compound; symmetry; functional; remark; E_f [eV/atom]
trigonal Li3LuSc2Te6; P-31m; rMS-RPBEl; -; -1.26
cubic AgNiTi2; Fm-3m; OFR2; -; 0.00
Ni4ZnAs3; P-6m2; r2SCAN meta-GGA; -; -0.23
cubic Ca2O6SnTi; Fm-3m; r2SCAN meta-GGA; -; -2.85
Li2Ga2S3Se; C2; rMS-RPBEl; -; -0.97
monoclinic SeTe2Ti; P2_1/m; r2SCAN+D3(BJ); -; -0.72
trigonal S5TeTi2W; P3m1; DFT (PBEsol); doubtful: it includes the strain energy of another functional's geometry; -1.03
tetragonal GeLaNi; P4/nmm; HSE06 hybrid DFT; -; -0.74
cubic NbRu2Ti; Fm-3m; r2SCAN meta-GGA; -; -0.54
rhombohedral ordered In0.6Ga0.4N; R3m; SG4; doubtful: it includes the strain energy of another functional's geometry; -0.10
orthorhombic ordered Hf0.5Ti0.5Ni3; Cmmm; DFT-LDA; -; -0.48
trigonal BaF6W; P312; DFT (PBEsol); -; -2.84
CaYGaSi; Amm2; DFT (PBEsol); -; -0.66
Sr2AlNbO6; P4/mmm; OFR2; doubtful: it includes the strain energy of another functional's geometry; -3.08
rhombohedral Cu3PtTa2; R-3m; DFT (PBEsol); -; -0.08
tetragonal Mo3Nb2Ta; P4mm; PET-OMat-S (machine-learned potential); -; -0.10